At the r2SCAN+rVV10 level, hexagonal C(0001) on top of orthorhombic Sr2Si(001) (remark: this method failed a lab check: work of separation) shows a separation work of 0.578 J/m^2.
According to r2SCAN, a (20-1)-oriented TiHf2N2 surface (C2/m) has a work function of 3.07 eV.
At the r2SCAN+rVV10 with HSE06 band edges level, monolayer MoSSe (Se side down) on Ta(111) (remark: the sheet didn't stay whole; this method failed a lab check: a barrier's change between two contacts, against spectra) shows an n-type SBH of 0.853 eV and a p-type SBH of 1.09 eV.
At the r2SCAN+rVV10 level, polar orthorhombic hafnia-type ZrO2(210) covered by Ag(111) shows an interface distance d_int of 2.12 Å.